DFT results

Sc-Hf-Ir-Pd compound ScHfIrPd (#216), (110) surface, 11.5 Å slab | hybrid DFT (HSE06) | average DOS within approximately ±0.2 eV of the Fermi level: 0.434 states/eV per atom
SrAg4Ge2 (Cmmm), (100) surface, 6.6 Å film | DFT (PBEsol) | average DOS within approximately ±0.2 eV of the Fermi level: 0.424 states/eV per atom